- Pd₈CuZn₂ (space group C2/m): r²SCAN average volume per atom 14.3 Å³/atom
- Ba₂SrNpS₆ (space group P2₁/c): r²SCAN+rVV10 average volume per atom 28.4 Å³/atom
- RbBrF₆ (space group R-3m): r²SCAN average volume per atom 16.5 Å³/atom
- Cs₂RbMoBr₆ (space group Fm-3m): r²SCAN+U+rVV10 average volume per atom 38.2 Å³/atom
- Ba₃Pt₂Zn₄ (space group C2/m): r²SCAN average volume per atom 26.8 Å³/atom
- GeTaS3 (space group Pnma): r²SCAN+rVV10 average volume per atom 23.0 Å³/atom
- NiICl (space group C2/m): r²SCAN+U+rVV10 average volume per atom 25.1 Å³/atom
- Sc4Zr3O12 (space group P-1): r²SCAN average volume per atom 11.7 Å³/atom
- Na₂TlInCl₆ (space group R3): r²SCAN+rVV10 average volume per atom 26.8 Å³/atom
- AgSbSe2 (space group C2/c): r²SCAN+rVV10 average volume per atom 25.3 Å³/atom
- Pd₄Cu₂Zn₃ (space group P-3m1): r²SCAN average volume per atom 13.6 Å³/atom
- TlPuV₂O₈ (space group C2/m): r²SCAN average volume per atom 18.0 Å³/atom
- Li3AgHg (space group C2/c): r²SCAN average volume per atom 16.7 Å³/atom
- Cr₅Rh₆Cu (space group Immm): r²SCAN average volume per atom 13.4 Å³/atom
- Sc₃Mg₄Au₄ (space group Immm): r²SCAN average volume per atom 20.3 Å³/atom
- SrNb2S4 (space group Pbcm): r²SCAN average volume per atom 21.2 Å³/atom
- SrAg2PuF8 (space group Pmmm): r²SCAN average volume per atom 15.4 Å³/atom
- Fr₂KAs (space group P6₃/mmc): r²SCAN+rVV10 average volume per atom 45.3 Å³/atom
- FrGaP (space group Immm): r²SCAN+rVV10 average volume per atom 33.4 Å³/atom
- C₁₀H₁₄Cl₂N₄O₇P₂ (space group C2/c): r²SCAN+rVV10 average volume per atom 10.2 Å³/atom
- In2Ga8Al (space group P4/mmm): r²SCAN average volume per atom 20.3 Å³/atom
- Cs5NpSe6 (space group C2/m): r²SCAN+rVV10 average volume per atom 40.2 Å³/atom
- Sr3Mg9Zn2 (space group Immm): r²SCAN average volume per atom 27.6 Å³/atom
- MnInZrF₇ (space group Cmcm): r²SCAN+U average volume per atom 15.2 Å³/atom